Simulation summary

Germanium-site tin (Sn_Ge) in GeSi3 (P-4m2) (alloy with an ordered atomic arrangement) was studied in DFT-r2SCAN (remark: may be far off, from a poor partition), where its QTAIM charge of the Sn atom with the defect in the 0 charge state equals 0.17 e.
Zirconium-site tin (Sn_Zr) in zirconium orthosilicate (I41/amd) was studied in DFT-r2SCAN, where its QTAIM charge of the Sn atom with the defect in the 0 charge state equals 2.71 e and its QTAIM charge of the Sn atom with the defect in the -2 charge state equals 1.61 e.
A top Sn atom (originally bonded to 5 O and 1 F) carrying 2 acac (the surface has 2 F fewer) on rutile-structured SnO2(110) after surface fluorination to 9.3 F/nm² (1.29 nm² slab cell) was studied in r2SCAN+rVV10 (remark: a state may be metastable; sensitive to the slab's thickness), where its Sn Bader charge equals 2.66 e, its total ligand charge from Bader analysis equals -1.22 e, its outward atomic displacement of Sn equals 0.26 Å, its smallest bond length linking the tin atom to the surface equals 2.09 Å and its no. of Sn-surface bonds left equals 5.